Simulation summary

When a free-standing (011) slab of polar orthorhombic (Pca21) Hf$_{0.5}$Zr$_{0.5}$O$_2$ with 8 cation layers (polarization along the c axis, alternating Hf/Zr layers, coverage of 5 H$_2$O per 37 Å² on each surface) is calculated with r2SCAN+rVV10 (remark: not checked against measurements), the bulk-referenced out-of-plane strain between cation planes 7 and 8 (labeled from the face with positive bound polarization charge) is 0.3 %. When SiHCl adsorbed on Ru/Si-terminated CsCl-type RuSi(110) is calculated with rev-vdW-DF2, the Bader charge on the adsorbate (net) is 0.19 e, the adsorption-induced work function change at a coverage of one adsorbate per 0.97 nm² is 0.28 eV and the upper end of the adsorbate's harmonic vibrational spectrum is 2088 cm-1. When the surface reaction NH(ads) → H(ads) + N(ads) on Mo(111) is calculated with RPBE//rev-vdW-DF2 (remark: not checked against measurements), the reaction energy with each species adsorbed separately is -0.40 eV. We ran r2SCAN on an O atom (bonded to 1 In and 2 Ga; 3.66 Å from the defect) at an O vacancy (charge 0; the missing O was bonded to 1 In, 2 Ga and 1 Zn; nearest metals In at 1.6 Å, Zn at 2.0 Å, Ga at 2.3 Å, Ga at 2.5 Å and Ga at 2.8 Å) in non-crystalline InGaZnO$_4$ (remark: not checked against measurements; a learned potential made the glass; with the core hole its sign may differ) and found that its O 1s XPS binding energy shift (initial-state approximation) referenced to the mean of all O sites in the defect-free film is 0.17 eV and its initial-state chemical shift of the O 1s XPS binding energy from the same atom's defect-free value is 0.00 eV.